{"compound": "(C16H17ONSe)(C16H17O2N)", "space_group": "P1", "system": "(10-1) surface", "method": "r2SCAN+D4", "surface energy [J/m²]": 0.09}
{"compound": "orthorhombic Ti6Ge5", "space_group": "Ibam, No. 72", "system": "(011) face", "method": "DFT-r2SCAN", "surface energy [J/m²]": 1.71}
{"compound": "NaLi3WO5", "space_group": "P-1", "system": "(001) surface", "method": "DFT-r2SCAN", "surface energy [J/m²]": 0.63}
{"compound": "orthorhombic Ag2SO4", "space_group": "Fddd, No. 70", "system": "(103) face", "method": "r2SCAN+rVV10", "surface energy [J/m²]": 0.54}
{"compound": "orthorhombic CuLu2KS4", "space_group": "Cmcm, No. 63", "system": "(130) face", "method": "DFT-r2SCAN", "surface energy [J/m²]": 0.51}
{"compound": "orthorhombic Ir2Ru3V", "space_group": "Cmcm, No. 63", "system": "(110) face", "method": "DFT-r2SCAN", "surface energy [J/m²]": 2.97}
{"compound": "La4NiBi2", "space_group": "I-42d", "system": "(301) surface, no spin", "method": "DFT-PBEsol", "surface energy [J/m²]": 0.85}
{"compound": "La4Ir9B2", "space_group": "P-3m1", "system": "(10-16) surface", "method": "r2SCAN+rVV10", "surface energy [J/m²]": 2.15}
{"compound": "monoclinic ZnMg3Sb2N6", "space_group": "P2_1, No. 4", "system": "(10-1) face", "method": "r2SCAN+rVV10", "remark": "may be polar", "surface energy [J/m²]": 1.81}
{"compound": "orthorhombic Cd2MgTeSe2", "space_group": "Cmc2_1, No. 36", "system": "(010) face", "method": "r2SCAN+rVV10", "surface energy [J/m²]": 0.42}
{"compound": "cubic CuLaO3", "system": "(310) face", "method": "r2SCAN+U+rVV10", "surface energy [J/m²]": 1.67}
{"compound": "orthorhombic YCs3As2", "space_group": "Ibam, No. 72", "system": "(110) face", "method": "DFT-r2SCAN", "surface energy [J/m²]": 0.23}
{"compound": "Ba2GaNbO6", "space_group": "P63/mmc", "system": "(10-11) surface", "method": "DFT-r2SCAN", "surface energy [J/m²]": 1.18}
{"compound": "rhombohedral Sn2Ba3Te6", "space_group": "R-3c, No. 167", "system": "(11-20) face", "method": "DFT-r2SCAN", "surface energy [J/m²]": 0.27}
{"compound": "Li3InGa2O6", "space_group": "C2/m", "system": "(10-1) surface", "method": "r2SCAN+rVV10", "surface energy [J/m²]": 1.03}
{"compound": "SrPt3Al2", "space_group": "P6/mmm", "system": "(10-11) surface", "method": "DFT-r2SCAN", "surface energy [J/m²]": 1.48}